| compound | symmetry | functional | result |
|---|---|---|---|
| Rb₂ReO₄ | C2/m | r²SCAN | average partial charge on rubidium by Bader partitioning 0.88 e; average partial charge on rhenium by Bader partitioning 2.57 e; average partial charge on oxygen by Bader partitioning -1.08 e |
| Ca₂Cu₂Zn | Immm | r²SCAN | reflectance at a wavelength of 450 nm 59 %; reflectance at a wavelength of 550 nm 69 %; reflectance at a wavelength of 633 nm 73 %; reflectance at a wavelength of 650 nm 74 % |
| Ni₂IrPt | P4/mmm | r²SCAN | volume per atom 12.8 Å³/atom |
| NaBaInSe₃ | Cmcm | r2SCAN+rVV10 | shortest In–Se distance 2.54 Å; shortest Na–Se distance 2.92 Å; shortest Ba–Se distance 3.33 Å |
| Rb₄Mg₃VF₁₂ | Im3̄m | r2SCAN+U | n-type DOS effective mass 0.30 m_e; effective density of states for electrons at T = 300 K 4.1e+18 per cm³; gap to the next-higher conduction band in the same spin channel 0.41 eV; energy separation to the opposite-spin conduction band minimum 0.16 eV; effective hole mass for density of states calculations 44 m_e; 300 K effective density of valence-band states NV 7.3e+21 per cm³ |
| KNaTa2O6 | P4/mmm | r²SCAN | theoretical smallest direct gap including spin–orbit coupling (SOC) 2.59 eV |
| Zr₂MnNi₂ | Immm | r²SCAN | magnetic moment per atom 0.00 μB per atom |
| Y₃Mg₃Pd₂Ag | P6̄2m | r²SCAN | volume-specific absorption cross-section σ_abs/V of a small sphere in H₂O (400–700 nm) 24 μm²/μm³; volume-specific absorption cross-section σ_abs/V of a small sphere in H₂O (700–1350 nm) 5.7 μm²/μm³ |